crystal & case & functional & remark & shortest Fe-Si distance from the solute [Å] & shortest Fe-Mo distance from the solute [Å] & shortest Fe-N distance from the solute [Å] & Bader charge of the Fe solute [e] & Hirshfeld magnetic moment of the Fe solute [μB] & Voronoi volume of the Fe solute [Å³] \\
\hline
Fe at the coincidence interface of Mo(110) with β-Si3N4(0001) & most stable site, one solute atom per 1.05 nm², matched at 15:2 surface cells, rotated by 19.5°, Si3N4 strained by 3.6% and 1.5% & r²SCAN & an idealized interface, with no sites tried inside the Si3N4 & 2.35 & 2.51 & 3.18 & -0.23 & 2.28 & 14.8 \\